Calculated properties

Calculations on H at the Σ5 (310)[001] symmetric tilt grain boundary in fcc Ir (1.07 solute atoms per nm²) with DFT (r2SCAN) (remark: this method missed its lab check) yield a most negative segregation energy among the sites, from the most stable site in bulk Ir (negative = attractive) of -0.82 eV.